First-principles data

When the gas-phase ion-pair process e⁻ + Zr(SH)₂ → Zr(SH)⁺ + SH⁻ + e⁻ is calculated with B2GP-PLYP-D3(BJ)//ωB97X-D3(BJ) (remark: not checked against measurements; a ground state's spin is unsure), the thermochemical threshold energy at 0 K is 8.30 eV.
We ran a collision-limit estimate on ωB97M(2)//PBE0-D3(BJ) on the gas-phase reaction TaF2 → TaF + F (remark: not checked against measurements; a ground state's spin is unsure; spin-orbit coupling is treated only roughly) and found that its log10 of an upper bound on the high-pressure rate constant in s⁻¹ (200 °C) is -56.4, its log10 of an upper bound on the high-pressure rate constant in s⁻¹ (300 °C) is -43.7 and its log10 of an upper bound on the high-pressure rate constant in s⁻¹ (400 °C) is -34.9.
When the reaction PH3(g) + Cl* → PH2* + HCl(g) (exchange with a surface group; the two bonds swap partners) at a surface Ge atom next to Ge on Cl/Si(001)-(2×1) (2.36 nm² cell) is calculated with transition-state theory on rev-vdW-DF2//r2SCAN+rVV10 (remark: not checked against measurements), the log10 of the rate of crossing the barrier in s⁻¹ (from the gas at 1 Torr, per free site, 400 °C) is -1.9, the log10 of the rate of crossing the barrier in s⁻¹ (from the gas at 1 Torr, per free site, 600 °C) is -0.9, the log10 of the rate of crossing the barrier in s⁻¹ (from the gas at 1 Torr, per free site, 800 °C) is -0.2 and the log10 of the rate of crossing the barrier in s⁻¹ (from the gas at 1 Torr, per free site, 1000 °C) is 0.3.
We ran detailed balance with unit sticking on rev-vdW-DF2 on Hf(CH3)2Cp2 adsorbed on Hf/N-terminated HfN(100) (remark: this method missed its lab check on binding energies; the program warned about an electronic state) and found that its log10 of the desorption rate constant in s⁻¹ (200 °C) is 6.6, its log10 of the desorption rate constant in s⁻¹ (300 °C) is 8.5 and its log10 of the desorption rate constant in s⁻¹ (400 °C) is 9.7.